{"compound": "gas-phase dissociative electron attachment e⁻ + BH(NMe3) → BH⁻ + NMe3", "method": "ωB97M-V//ωB97X-D3(BJ)", "remark": "not checked against measurements; a ground state's spin is unsure", "thermochemical threshold energy at 0 K [eV]": 0.92}
{"compound": "gas-phase dissociative ionization e⁻ + tBuCOOH → (CH3)3CCO⁺ + OH + 2 e⁻", "system": "parent molecule: pivalic acid", "method": "ωB97M-V//ωB97X-D3(BJ)", "thermochemical threshold energy at 0 K [eV]": 11.03}
{"compound": "gas-phase dissociative ionization e⁻ + SiH3(OSiMe3) → SiH2(OSiMe3)⁺ + H + 2 e⁻", "method": "PBE0-D3(BJ)//ωB97X-D3(BJ)", "remark": "not checked against measurements", "thermochemical threshold energy at 0 K [eV]": 10.48}
{"compound": "the gas-phase dissociative ionization e⁻ + pyrrolidine → NC4H8⁺ (rearranged) + H + 2 e⁻", "method": "PBE0-D3(BJ)//ωB97X-D3(BJ)", "thermochemical threshold energy at 0 K [eV]": 8.96}
{"compound": "gas-phase dissociative ionization e⁻ + Ru(allyl)Cl(CO) → RuCl(CO) + allyl⁺ + 2 e⁻", "method": "PBE0-D3(BJ)//ωB97X-D3(BJ)", "remark": "not checked against measurements; a ground state's spin is unsure", "thermochemical threshold energy at 0 K [eV]": 11.37}